Calculated properties

O vacancy in the vicinity of the a-HfO₂/a-La₂O₃ interface (4.3 Å from interface 1 in a-HfO₂, coordinated by 3 Hf) was studied in HSE06 (remark: one site in one model; this method missed its lab check; includes rebonding), where its vertical charge transition level above the VBM of amorphous La₂O₃ (charge +1 → 0) equals 4.12 eV, its E_relax after vertical transition (+1 → 0) equals 0.97 eV, its vertical charge transition level above the VBM of amorphous La₂O₃ (charge 0 → +1) equals 2.13 eV, its E_relax after vertical transition (0 → +1) equals 1.01 eV and its mass-weighted structural difference between the equilibrium geometries in charge states +1 and 0 equals 6.6 amu^½ Å.